optB88-vdW//r²SCAN+rVV10 gives an inhibitor layer of CF3COOH (bound by CF3COOH + OH* → C2O2F3* + H2O) on a-SiO2 (4.1 OH/nm²) (A = 1.45 nm² per cell) (remark: r2SCAN+rVV10 missed its lab check on layers' densities and losses; one patch of a glass that a learned potential made; the slab has a lower form) a saturation density of molecules, until sites are exhausted or further molecules bind over 0.5 eV more weakly than the first of 3.4 molecules per nm².